ordered CsBr0.75Cl0.25 in Im-3m was studied in revPBE (remark: doubtful: it includes the strain energy of another functional's geometry), where its alloy formation enthalpy from the Pm-3m parent compounds CsCl and CsBr equals 4.803 meV atom⁻¹.